Simulation summary

compound, space group, case, theory, C_Q(¹¹⁵In) [MHz], spin density integrated over the atom's Voronoi cell [electrons]
InGaZnO4, P2/m, "Al on Ga's site next to a vacancy of Ga, Ga and Zn ordered in rows, charge -2, spin 1/2, about Cs symmetry, nucleus: In with 6 O at 2.15 to 2.23 Å, 4.4 Å from the atom with the most spin, mean of 2 alike", r²SCAN on HSE06 geometries, 151, 0.000